Crystal & Case & Theory & Remark & Result \\
\hline
hydroxylated (-111) surface of monoclinic HfO$_2$ with 2.3 terminal and 2.3 bridging OH groups per nm² & surface O atom (bonded to 2 H and Hf; donating an H bond to O; 0.4 Å above the adsorbate-free surface's top heavy atom) beside reacted HCOOH (split into CHO2 (on Hf) and H (on O)), coverage 0.76 per nm² & HSE06 ΔSCF on r²SCAN+rVV10 geometries & its lab check passed, but had no case like this; other products may be lower & oxygen 1s ionisation energy referred to the adsorbate-free surface's vacuum level after calibration against a single measured line 538.48 eV; O 1s binding energy shift relative to the substrate peak 3.28 eV \\
α-cristobalite SiO$_2$ (101) with silanol number α$_{OH}$ = 4.9 nm⁻² (single silanols) & O atom (in C6H20GeHfN3O3; bonded to Ge and Hf; accepting an H bond from O) of the adsorbed product of the step Ge-O-H* + Hf(NMe2)4 → Ge-O-Hf(NMe2)3* + HNMe2 (earlier: GeCl4 binds at O-H and loses Cl as HCl, then H2O replaces the grafted group's Cl with OH, releasing HCl (three times)), coverage 0.61 per nm² & PBEsol ΔSCF on r²SCAN+rVV10 geometries & its lab check passed, but had no case like this; the product may have lower forms & oxygen 1s ionisation energy referred to the adsorbate-free surface's vacuum level after calibration against a single measured line 536.38 eV; O 1s binding energy shift relative to the substrate peak -1.56 eV \\
amorphous Al$_2$O$_3$ with 7.2 OH groups/nm² & surface O atom (bonded to H and Al, and to S of the adsorbate; 0.5 Å below the adsorbate-free surface's top heavy atom) beside adsorbed atomic S, coverage 0.90 per nm² & r²SCAN ΔSCF on r²SCAN+rVV10 geometries & its lab check passed, but had no case like this; one small patch, and a learned potential made the glass; the surface is metastable, as it has a lower form; at best metastable, as a reacted form is lower & oxygen 1s ionisation energy referred to the adsorbate-free surface's vacuum level after calibration against a single measured line 538.79 eV; O 1s binding energy shift relative to the substrate peak 2.76 eV; O 1s CLS in the initial-state approximation, relative to the substrate peak 2.32 eV; final-state (screening) contribution to the O 1s binding energy shift from the substrate line 0.44 eV \\
bare amorphous InGaZnO4 & surface O atom (bonded to Ga and In, and to Ga of the adsorbate; 0.3 Å below the adsorbate-free surface's top heavy atom) beside intact adsorbed GaCl3, coverage 0.86 per nm² & PBEsol ΔSCF on r²SCAN+rVV10 geometries & its lab check passed, but had no case like this; one small patch, and a learned potential made the glass; partly dissociated, with a bond stretched by over 18% & oxygen 1s ionisation energy referred to the adsorbate-free surface's vacuum level after calibration against a single measured line 536.47 eV; O 1s binding energy shift relative to the substrate peak 0.38 eV \\
Mo(110) with half a monolayer of O adsorbed at three-fold hollows in a (2×1) pattern & O atom (bonded to C, and to 2 Mo of the surface; O-C 1.30 Å, O-surface Mo 2.17 to 2.21 Å) of intact adsorbed W(CO)6, coverage 0.89 per nm² & PBEsol ΔSCF on r²SCAN+rVV10 geometries & its lab check passed, but had no case like this; at best metastable, as a reacted form is lower & O 1s BE (vs. E$_F$, one-point calibration to experiment) 531.80 eV \\
TiN(111) with a complete O monolayer at the would-be N positions and 1/3 ML of H bound to O & O atom (bonded to O, and to Ti of the surface; one of 2 alike) of intact adsorbed O2, coverage 1.08 per nm² & RPBE ΔSCF on r²SCAN+rVV10 geometries & its lab check passed, but had no case like this; an idealized termination; at best metastable, as a reacted form is lower; a bond of the surface opens & O 1s BE (vs. E$_F$, one-point calibration to experiment) 531.35 eV \\
(0001)-oriented wurtzite-phase ZnO, surface-hydroxylated to 5.6 bridging OH groups/nm² & O atom (bonded to H and C, and to Zn of the surface; donating an H bond to O) of intact adsorbed acetic acid, coverage 0.92 per nm² & HSE06 ΔSCF on r²SCAN+rVV10 geometries & the slab has an unscreened polarization field; the slab's own field lowers the top's lines by roughly 0.2 eV against the substrate's; at best metastable, as a reacted form is lower; a bond of the surface opens & oxygen 1s ionisation energy referred to the adsorbate-free surface's vacuum level after calibration against a single measured line 535.39 eV; O 1s binding energy shift relative to the substrate peak 2.28 eV \\
bare RuAl(110) surface & O atom (in OH; bonded to H, and to Al and 2 Ru of the surface; one of 2 alike) of reacted H2O2 (split into 2 × OH (on Al and Ru)), coverage 1.00 per nm² & RPBE ΔSCF on r²SCAN+rVV10 geometries & its lab check passed, but had no case like this; other products may be lower & O 1s BE (vs. E$_F$, one-point calibration to experiment) 532.22 eV \\